Calculated properties

* 4H-SiC, substitutional vanadium on the silicon site next to the carbon vacancy, 4H polytype, charge 0, spin 1/2, on the hexagonal site of C and the hexagonal site of Si, about Cs symmetry, nucleus: Si with 3 C at 1.88 to 1.93 Å, 2.72 Å from the atom with the most spin: r2SCAN on HSE06 geometries (remark: the isotropic part lacks core polarization) ²⁹Si isotropic hyperfine coupling constant 186 MHz, anisotropic ²⁹Si hyperfine constant b (A∥ = a + 2b) 17.1 MHz